{"formula": "Pb3ScS4", "sg": "Pm-3m, No. 221", "xc": "LDA", "remark": "doubtful: the cell and its end members may not have kept one structure", "formation energy referenced to the Fm-3m phases of ScS and PbS [meV atom⁻¹]": 194.2}